First-principles data

Na5LiCl4Br2 (C2) was studied in DFT-PBEsol, where its electron effective mass m* equals 0.37 m_0. Within DFT-PBE, ZnCd5S2Se4 (R3) is found to have an electron effective mass m* of 0.09 m_0. Within PW91, Sc2PdPtSb2 (P-4m2) (remark: doubtful: the gap is so narrow that the bands may be inverted) is found to have an electron effective mass m* of 0.85 m_0. Sc2AlInO6 (R3) was studied in DFT-PBE, where its electron effective mass m* equals 0.50 m_0. ZrGeSi4N8 (Pm) was studied in DFT-PBE, where its electron effective mass m* equals 0.70 m_0. MgPbSSe (R3m) was studied in DFT-PBE, where its electron effective mass m* equals 0.29 m_0. Within r2SCAN+D3(BJ)-ATM, a two-dimensional structure of GaTeCl (Pnnm) (2L) is found to have an electron effective mass m* of 0.31 m_0. Within r2SCAN+D3(BJ), Be2Cd2Se3Te (Pmm2) is found to have an electron effective mass m* of 0.17 m_0.